Calculated properties

## carbon dioxide (CO₂) in #136, at 1.5 GPa
r2SCAN+D3(BJ) results
remark: doubtful: two programs disagree under rVV10
direction-averaged hole mass mh (harmonic mean): 2.518 m_e